Computed values

orthorhombic VOBr2 (Immm, orthorhombic)
functional: r2SCAN+U+rVV10
bulk modulus: 46 GPa

cubic Y12Co6Sn (Im-3, cubic)
functional: r2SCAN + spin-orbit coupling
orbital moments (spins along a, Y): -0.004 μB
orbital moments (spins along a, Co): 0.044 μB

monoclinic Ba2CeThP4 (P2/m, monoclinic)
functional: r2SCAN+rVV10
volume: 29.2 Å³/atom

trigonal TbYCF2 (P3m1, trigonal)
functional: DFT-r2SCAN
electrons per atom (filled shells, F 2p): 5.6
band centre from the valence band top (filled shells, F 2p): -6.69 eV